Computed values

As₅FLa₆ in C2/m, no. 12 by r2SCAN+rVV10 → imaginary part of the interband dielectric function at 0.5 eV 11, imaginary part of the interband dielectric function at 0.75 eV 3.5, imaginary part of the interband dielectric function at 1 eV 1.5, imaginary part of the interband dielectric function at 1.25 eV 0.92, imaginary part of the interband dielectric function at 1.5 eV 0.99, imaginary part of the interband dielectric function at 2 eV 5.4
AgAl₂CaCu₂ in Cmmm, no. 65 by r²SCAN → Cu quadrupolar coupling constant CQ (absolute value) 11.8 MHz, highest-frequency Cu NQR line 6.36 MHz, electric field gradient Vzz at Ag 10.1 ×10²¹ V/m², (Vxx − Vyy)/Vzz at the Ag site 0.61, electric field gradient Vzz at Al -2.14 ×10²¹ V/m², (Vxx − Vyy)/Vzz at the Al site 0.70
CoGa₃La₃ in C2/m, no. 12 by r²SCAN → V/N 24.4 A^3/atom
AuSe₅Y₆ in C2/m, no. 12 by r²SCAN → width of the photon-energy range with hyperbolic dispersion 0.00 eV, average interband ε₂ between 800 and 2500 nm 26
BaTeSe3 in P21/m by HSE06 → theoretical energy gap 1.43 eV
NbNi12Al3 in P4/mmm by r²SCAN → electric field gradient Vzz at Nb 1.36 ×10²¹ V/m², (Vxx − Vyy)/Vzz at the Nb site 0.00, Nb quadrupolar coupling constant CQ (absolute value) 10.5 MHz, highest-frequency Nb NQR line 1.75 MHz
AuCNb₃ in Cmcm, no. 63 by r²SCAN (remark: metallic, and in good metals electrons carry most of the heat) → Pugh's ratio B/G 3.32, longitudinal wave velocity 5.32 km s⁻¹, transverse speed of sound 2.47 km s⁻¹, mean acoustic wave velocity 2.78 km s⁻¹, Debye temperature TD 331 K, theoretical minimum κL 0.91 W/(m K)
Li₃Np₂ScSe₆ in C2/m, no. 12 by r²SCAN → ⟨q_Bader⟩(Li) 0.91 e, ⟨q_Bader⟩(Sc) 1.81 e, ⟨q_Bader⟩(Np) 1.78 e, ⟨q_Bader⟩(Se) -1.35 e